Calculated properties

At the r2SCAN meta-GGA level, SnSi2 in I-4m2, No. 119 shows a V/N of 25 Å^3/atom.

According to rev-vdW-DF2, BiSbTe3 in P3m1, No. 156 has a V/N of 34 Å^3/atom.

At the GGA-PBEsol level, K2La2SiC3O12 in Pm, No. 6 (+2.25% biaxial strain parallel to (001)) shows an E_strain of 1.533 meV per atom and a mean biaxial stress (tension positive) of 0.719 GPa.

At the HSE06@PBE level, B6N5Sb in R32, No. 155 shows a calculated smallest valence-to-conduction band gap at the same k-point of 1.654 eV.

According to GGA-PBE, Sc4AlN5 in R-3m (-1.5% uniaxial strain along [11-20], other dimensions held) has an E_strain of 3.416 meV per atom and a stress along the uniaxial loading direction (positive for tension) of -6.490 GPa.

At the GGA-PBEsol level, zinc-blende AlP in F-43m (-3% biaxial strain in the (110) plane, other dimensions held) shows an E_strain of 25.47 meV per atom and a mean biaxial stress (tension positive) of -6.973 GPa.

As measured, Pt (Fm-3m) has a bulk modulus of 277 GPa (isothermal). According to GGA-PBEsol, Pt in Fm-3m has a bulk modulus K of 292 GPa.

According to SevenNet-l3i5 (machine-learned potential), HfRe2 in P63/mmc (+0.75% biaxial strain in the (0001) plane) has a frequency of the lowest Γ-point optical mode (negative values denote imaginary frequencies) of 57.47 cm-1.